{"compound": "LaNiCuZn", "space_group": "R3m", "method": "DFT (PBEsol)", "elastic constant C13 [GPa]": 52.46, "elastic constant C33 [GPa]": 120.1, "elastic constant C44 [GPa]": 23.12, "Drude plasma energy (mean over directions) [eV]": 4.500, "Drude plasma energy (in the basal plane) [eV]": 5.035, "Drude plasma energy (along c) [eV]": 3.170}